DFT results

We ran vdW-DF2 on Rh(111) with adsorbed H2Se and no other surface species or termination layer (coverage 1.01 per nm², reacted: split into Se (on Rh) and 2 × H (on Rh), 2 Se-H bonds opened) (remark: the same calculation in r2SCAN+rVV10 missed its lab check; other products may be lower) and found that its reactive chemisorption energy, gas-phase reference (negative = exothermic) is -2.67 eV.
We ran r2SCAN meta-GGA on P on Si's site in HfSiO4 (space group I41/amd) (net spin 0 μB at charge -1 and 1 μB at charge -2) (remark: it has rearranged away from the named sites; one charge is never the lowest (negative U); one charge would lose its carrier to a band; from an extrapolated curve; such values missed their lab check) and found that its reorganisation energy λ for q = -2, starting at the q = -1 equilibrium geometry is 2.11 eV and its electron–phonon coupling strength (Huang–Rhys factor) in charge state -2, from the geometry of charge state -1 is 52.
When a Zn atom (bonded to 4 O; 3.98 Å from the defect) at interstitial H (charge +1; as a hydroxyl; nearest metals Zn at 2.5 Å, Zn at 2.6 Å, In at 2.7 Å, In at 3.0 Å and Zn at 3.3 Å) in amorphous oxide with a metal composition of In:Ga:Zn = 5:1:6 is calculated with LAK on r²SCAN geometries (remark: such values missed their lab check; a learned potential made the glass), the QCC C_Q for Zn-67 is -18.7 MHz.
We ran rev-vdW-DF2 on the elementary step CH3C(O)CHCHC(CC)CC* + * → CH2C(O)CHCHC(CC)CC* + H* on Ru(10-11) (remark: this method missed its lab check; the barrier may be far too high, as the path may not begin at the reactant's lowest pose) and found that its reaction barrier measured from the adsorbed reactant is 0.60 eV.